Calculated properties

1. AuFeTi2 (P4/mmm): r2SCAN meta-GGA color coordinate L* 75, colour parameter a* 1, CIE b* 0.00, chroma C* 1
2. SnY4N3 (P6_3/mmc): r2SCAN meta-GGA color coordinate L* 68, colour parameter a* 0.00, CIE b* 7, chroma C* 7
3. CuNbP2 (Pnma): r2SCAN meta-GGA color coordinate L* 76, colour parameter a* 0.00, CIE b* 1, chroma C* 1
4. Rh4LaSr (F-43m): r2SCAN meta-GGA color coordinate L* 81, colour parameter a* 9, CIE b* 10, chroma C* 13
5. OsYRb2O6 (Fm-3m): r2SCAN meta-GGA color coordinate L* 55, colour parameter a* 1, CIE b* -21, chroma C* 21
6. AuPd2Mg2Sc5 (P4/mbm): r2SCAN meta-GGA color coordinate L* 79, colour parameter a* 1, CIE b* 3, chroma C* 4
7. AlPdTi2 (P4/mmm): r2SCAN meta-GGA color coordinate L* 76, colour parameter a* 3, CIE b* 3, chroma C* 4
8. Ga2Zn2Sr3 (C2/m): r2SCAN meta-GGA color coordinate L* 77, colour parameter a* -1, CIE b* 8, chroma C* 8
9. IrRhHfY (F-43m): r2SCAN meta-GGA color coordinate L* 71, colour parameter a* 8, CIE b* 12, chroma C* 14
10. SnRuNiSc (F-43m): r2SCAN meta-GGA color coordinate L* 74, colour parameter a* 2, CIE b* -2, chroma C* 3
11. ZnPt5 (Cmmm): r2SCAN meta-GGA color coordinate L* 87, colour parameter a* 0.00, CIE b* 3, chroma C* 3
12. In2Ba2As2P (C2/m): r2SCAN+rVV10 color coordinate L* 64, colour parameter a* 0.00, CIE b* -5, chroma C* 5
13. Hf2Ru5B2As (P4/mbm): r2SCAN meta-GGA color coordinate L* 76, colour parameter a* 0.00, CIE b* 0.00, chroma C* 0.00
14. YAgZn17 (R3m): r2SCAN meta-GGA color coordinate L* 86, colour parameter a* 0.00, CIE b* -3, chroma C* 3
15. Rh6Sn5B2 (P-62m): r2SCAN meta-GGA color coordinate L* 75, colour parameter a* 1, CIE b* 3, chroma C* 3
16. Ca2RuPdSn4 (Amm2): r2SCAN meta-GGA color coordinate L* 74, colour parameter a* -2, CIE b* -1, chroma C* 2